alpha-nitrogen (N) (+1.5% [001]/[110] shear strain) was studied in r2SCAN+D3(BJ) (remark: doubtful), where its hole effective mass mh* harmonically averaged over directions equals 8.327 m0.
tetragonal AsPd₅Sc in P4/mmm was studied in GGA-PBEsol, where its elastic stiffness c33 equals 251.9 GPa, its elastic stiffness c44 equals 73.91 GPa, its VRH Poisson's ratio equals 0.326, its polycrystalline longitudinal elastic wave velocity vl equals 5.124 km s⁻¹, its shear sound speed (polycrystalline) equals 2.604 km s⁻¹ and its elastic Debye temperature θD equals 347.3 K.
Within GGA-PBEsol, tetragonal AgAu₆Pt in I4/mmm ((110) in-plane biaxial strain of +1.5%) is found to have a mean atomic volume of 17.0 Å³ per atom.
Within GGA-PBEsol, TiZnGa2 in P4/mmm is found to have a mean atomic volume of 14.6 Å³ per atom.
orthorhombic NOSb in I2₁2₁2₁ was studied in HSE, where its calculated band gap equals 2.60 eV.
trigonal CdHfN₂ in P3m1 was studied in LDA, where its hole effective mass mh* harmonically averaged over directions equals 0.372 m0, its Voigt–Reuss–Hill shear modulus equals 64.45 GPa, its modulus of elasticity (Hill average) equals 174.1 GPa, its elastic stiffness c11 equals 344.4 GPa and its elastic stiffness c12 equals 121.4 GPa.
monoclinic benzene (C₆H₆) ((001) in-plane biaxial strain of -3%) was studied in HSE06+D3 (remark: doubtful), where its hole effective mass mh* harmonically averaged over directions equals 2.188 m0.
tetragonal Al₂S₂Se₂Zn in P4̄ was studied in PET-OMat-S (machine-learned potential), where its incompressibility equals 41 GPa.
GaB2As3 in Imm2 was studied in GGA-PBEsol (remark: doubtful), where its electron effective mass equals 0.31 m0.
Within SevenNet-l3i5 (machine-learned potential), tetragonal Co₂Cu₂MoZr₃ in P4mm (remark: doubtful: it relaxed to a cell whose proportions differ from the given one's by over 8%) is found to have an incompressibility of 129 GPa.
Within GW (G₀W₀@r2SCAN), Cu4SiGeS6 in P1 is found to have a calculated band gap of 1.16 eV.
Within PET-MAD-S 1.6 (machine-learned potential), cubic AuPd₂Tl in Pm3̄m is found to have a Voigt–Reuss–Hill shear modulus of 14.53 GPa, a modulus of elasticity (Hill average) of 41.93 GPa, a Γ-point frequency of the computational cell's topmost phonon branch of 157.7 cm^-1, an energy relative to the ordered Fm3̄m structure of 58.78 meV atom⁻¹ and a VRH Poisson's ratio of 0.442.
Within DD-r2SCANH, tetragonal FH₅Rb₂Sn in I4mm (uniaxial [100] strain of +1.5%) is found to have a photon energy at which the absorption coefficient reaches 10 μm⁻¹ of 7.002 eV, an optical reflectivity at a wavelength of 589 nm of 5.346 %, a refractive index at a wavelength of 589 nm of 1.601, an extinction coefficient κ (λ = 589 nm) of 0.000, a refractive index at a wavelength of 193 nm of 1.911 and an extinction coefficient κ (λ = 193 nm) of 0.065.
Within r²SCAN, tetragonal CoGe₆La in P4/mmm is found to have a calculated band gap of 0.00 eV.
Within HSE, hexagonal CdCu₃GaMg in P6₃mc is found to have a formation energy of -0.20 eV per atom.
Sc6SnGeS4 in C2/m (-1% uniaxial strain along [010]) was studied in GGA-PBEsol, where its calculated band gap equals 0.00 eV.
Within PET-OMat-S (machine-learned potential), monoclinic Al₂Ga₂NSb₃ in Cm is found to have a formation energy of -0.11 eV per atom.
monoclinic Co₃Nb₂Ru₇ in Pm was studied in SevenNet-0 (machine-learned potential) (remark: without LO-TO splitting), where its maximum zone-center phonon frequency (no LO-TO splitting) equals 259 cm^-1.
Within HSE, hexagonal CaCu₆LaSc in P6/mmm (at the lattice parameters of CaLaGdCu₆) is found to have a near-Fermi-level density of states (DOS, window half-width ≈ 0.4 eV) of 0.562 states/eV per atom.
Cd3PbS2Te2 in R3m was studied in AM05, where its hole effective mass mh* harmonically averaged over directions equals 0.287 m0.
Sc4SnC2Se in P-6m2 was studied in optB86b-vdW, where its near-Fermi-level density of states (DOS, window half-width ≈ 0.2 eV) equals 0.250 states/eV per atom.
Within N12, CaRhCoP2 in I-4m2 (+0.75% biaxial strain in the (100) plane) is found to have a near-Fermi-level density of states (DOS, window half-width ≈ 0.2 eV) of 0.636 states/eV per atom, a degree of spin polarisation around EF of 13.52 % and a highest spin magnetic moment among all atomic sites of 0.478 Bohr magnetons.
Co4PtPd2Ni3 in P4mm (at 20 GPa) was studied in GGA-PBEsol, where its volumetric strain equals -7.055 %.
Within r²SCAN, cubic MnRu₂Zn in Fm3̄m (remark: not the ground state; doubtful) is found to have a mean atomic volume of 13.3 Å³ per atom.